Calculated properties

cleavage of fluorine from surface-bound SiClF, with SiCl and F both staying adsorbed, on tetragonal MoSi2(112) terminated by silicon by optB88-vdW//rev-vdW-DF2 (remark: the same calculation in rev-vdW-DF2 missed its lab check; the saddle has no imaginary mode on a rigid slab; the surface itself rearranges) → forward activation barrier from the adsorbed reactant 0.76 eV
dissociation of adsorbed AlCl4 into adsorbed AlCl3 and Cl on the Al/Ni-terminated NiAl(110) surface by rev-vdW-DF2 (remark: this method missed its lab check) → forward activation barrier from the adsorbed reactant 0.71 eV
H-transfer step from adsorbed CH2CHCH2 to the Ir(111) surface, CH2CHCH2* → CH2CHCH* + H* by optB88-vdW//rev-vdW-DF2 (remark: the same calculation in rev-vdW-DF2 missed its lab check) → forward activation barrier from the adsorbed reactant 0.59 eV
reaction Al(Me-amd)(CH3)2* → Al(Me-amd)(CH3)* + CH3* on Cu(111), Me-amd: N,N'-dimethylacetamidinate by RPBE//rev-vdW-DF2 (remark: the reactant is unbound in this method, so this means little) → forward activation barrier from the adsorbed reactant 0.36 eV
the reaction CN* → C* + N* on Mo(110) by RPBE//rev-vdW-DF2 → forward activation barrier from the adsorbed reactant 1.41 eV
the reaction SiHCH2CHCH2* → CH2CHCH2* + SiH* on Si-terminated CoSi2(111) by rev-vdW-DF2 (remark: this method missed its lab check) → forward activation barrier from the adsorbed reactant 0.82 eV
H-transfer step from adsorbed CHCCHCCHCHO to the Ru(0001) surface, CHCCHCCHCHO* → CHCCHCCHCO* + H* by RPBE//rev-vdW-DF2 → forward activation barrier from the adsorbed reactant 0.09 eV, ETS − E(gas-phase reactant) -4.12 eV
elementary step CCCC* → 2C2* on Al3Sc(111) (Al/Sc-terminated) by rev-vdW-DF2 (remark: this method missed its lab check) → forward activation barrier from the adsorbed reactant 0.88 eV
reaction Ti(CH3CH(CH3)O)2* → Ti(CH3CH(CH3)O)(CH3C(CH3)O)* + H* on Si-terminated C49-TiSi2(021) (axes a < c < b) by r²SCAN+rVV10//rev-vdW-DF2 (remark: the same calculation in rev-vdW-DF2 missed its lab check; the surface itself rearranges; the barrier may be too low, as DFT didn't follow the whole path; the saddle is mainly another motion than the bond's breaking) → forward activation barrier from the adsorbed reactant 1.22 eV
reaction Rh(hfac)(CO)2* → Rh(hfac)(CO)* + CO* on Rh(111), hfac: hexafluoroacetylacetonate by optB88-vdW//rev-vdW-DF2 (remark: the same calculation in rev-vdW-DF2 missed its lab check) → forward activation barrier from the adsorbed reactant 0.38 eV, ETS − E(gas-phase reactant) -3.04 eV
bond cleavage in MoO2Cl2* yielding MoOCl2* and O* on the Mo/N-terminated (001) facet of β-phase Mo2N by RPBE//rev-vdW-DF2 (remark: it probably has a faster way to split) → forward activation barrier from the adsorbed reactant 1.66 eV, ETS − E(gas-phase reactant) -1.93 eV
the reaction cyclo[CH(SiCl)CHCHCHCH]* → (Cp)* + SiCl* on Ni-terminated δ-Ni2Si(100) (axes b < a < c) by RPBE//rev-vdW-DF2 → forward activation barrier from the adsorbed reactant 0.61 eV